DFT results

GGA-PBEsol predicts that Ti substituting for Sc in SrScSb (P4/nmm) (1 in 8) has a ΔE_sub of 0.47 eV.

HSE predicts that a Co1 Ni2 Pt1 Si5(11-20) slab (No. 156) (film thickness 3.7 Å) (remark: doubtful: it includes the strain energy of another functional's geometry) has a surface energy per unit area of 1.15 J/m².